{"compound": "cubic silver orthophosphate", "method": "r2SCAN meta-GGA", "electronic contribution to the dielectric constant": 4.11, "frequency of the softest optical mode at the Brillouin-zone center [cm^-1]": -30, "wavenumber of the highest vibrational mode at the Brillouin zone center with TO–LO splitting [cm^-1]": 1007}
{"compound": "Cd2Hf2C3N8", "space_group": "R-3m, no. 166", "method": "r2SCAN meta-GGA", "magnetization M [Bohr magnetons per atom]": 0.00}
{"compound": "TaV3O20P4", "space_group": "P4, no. 75", "method": "r2SCAN+U", "shear elastic modulus [GPa]": 51, "E-modulus [GPa]": 116}
{"compound": "chalcopyrite LiGaTe2", "space_group": "I-42d", "system": "gap: HSE06, wavelength: 248, period: 100, width: 30, height: 120", "method": "Meep, on r2SCAN+rVV10 with the gap of HSE06", "wire-grid polarizer extinction ratio at 248 nm [dB]": 41.7, "wire-grid polarizer transmittance at 248 nm [%]": 48}
{"compound": "Zn4Cu11GeSe16", "space_group": "R3m, no. 160", "method": "r2SCAN meta-GGA", "magnetization M [Bohr magnetons per atom]": 0.00}
{"compound": "romarchite (stannous oxide)", "method": "r2SCAN+U", "mass density [g cm⁻³]": 6.25, "measured": "density 6.446 g/cm³ (tetragonal)"}
{"compound": "(10-10) LiNaTe6 surface", "space_group": "P3m1, no. 156", "method": "r2SCAN+rVV10", "surface energy [J/m²]": 0.40}
{"compound": "Al2NiMn", "space_group": "Fm-3m, no. 225", "system": "no spin", "method": "r2SCAN meta-GGA", "mass density [g cm⁻³]": 5.89, "atomisation energy per atom [eV/atom]": 4.08, "density of states at the Fermi level [per eV per atom]": 0.53}
{"compound": "anti-ThCr2Si2-type BiLa2O2", "method": "r2SCAN meta-GGA", "ω_p,min over all directions [eV]": 0.17, "max. eigenvalue of the ω_p tensor [eV]": 5.07, "ħω_p,a [eV]": 5.07, "plasma frequency for light polarized along b [eV]": 5.07, "ω_p (E ∥ c) [eV]": 0.17, "square root of the Fermi-surface average of v_F² [10⁵ m/s]": 10.05}
{"compound": "Ta3BC2", "space_group": "Cmcm, no. 63", "method": "r2SCAN meta-GGA", "volume per atom [Å3/atom]": 11.2}
{"compound": "Li3Na3As2", "space_group": "Cmce, no. 64", "method": "r2SCAN meta-GGA", "shear elastic modulus [GPa]": 19, "E-modulus [GPa]": 48}
{"compound": "(110) Ga2Ni surface", "space_group": "Fm-3m, no. 225", "system": "no spin", "method": "DFT (PBEsol)", "surface energy [J/m²]": 1.37}